Simulation summary

TDDFT on the F centre (PBE0, in an embedded cluster) predicts that MgRb4Cl6 [R-3c, rhombohedral] has a mean energy of the F centre's absorption band by TDDFT of 2.57 eV, a photon energy of the lowest part of the F centre's band by TDDFT of 2.29 eV and a splitting of the F centre's band by TDDFT of 0.59 eV. TDDFT on the F centre (PBE0, in an embedded cluster) gives Na2O [Fm-3m] a mean energy of the F centre's absorption band by TDDFT of 3.24 eV, a photon energy of the lowest part of the F centre's band by TDDFT of 3.24 eV and a splitting of the F centre's band by TDDFT of 0.00 eV. TDDFT on the F centre (PBE0, in an embedded cluster) gives rutile MgF2 [P42/mnm, tetragonal] a mean energy of the F centre's absorption band by TDDFT of 5.09 eV, a photon energy of the lowest part of the F centre's band by TDDFT of 4.96 eV and a splitting of the F centre's band by TDDFT of 0.27 eV. TDDFT on the F centre (PBE0, in an embedded cluster) predicts that SrCs2F4 [I4/mmm, tetragonal] has a mean energy of the F centre's absorption band by TDDFT of 2.52 eV, a photon energy of the lowest part of the F centre's band by TDDFT of 2.27 eV and a splitting of the F centre's band by TDDFT of 0.72 eV. TDDFT on the F centre (PBE0, in an embedded cluster) gives B2 CsBr a mean energy of the F centre's absorption band by TDDFT of 2.28 eV, a photon energy of the lowest part of the F centre's band by TDDFT of 2.28 eV and a splitting of the F centre's band by TDDFT of 0.00 eV. TDDFT on the F centre (PBE0, in an embedded cluster) gives LiF [Fm-3m] a mean energy of the F centre's absorption band by TDDFT of 5.43 eV, a photon energy of the lowest part of the F centre's band by TDDFT of 5.43 eV and a splitting of the F centre's band by TDDFT of 0.00 eV. TDDFT on the F centre (PBE0, in an embedded cluster) gives NaLiO [P4/nmm] a mean energy of the F centre's absorption band by TDDFT of 3.76 eV, a photon energy of the lowest part of the F centre's band by TDDFT of 3.70 eV and a splitting of the F centre's band by TDDFT of 0.16 eV. TDDFT on the F centre (PBE0, in an embedded cluster) predicts that MgCa3O4 [Pm-3m, cubic] has a mean energy of the F centre's absorption band by TDDFT of 3.89 eV, a photon energy of the lowest part of the F centre's band by TDDFT of 3.89 eV and a splitting of the F centre's band by TDDFT of 0.00 eV.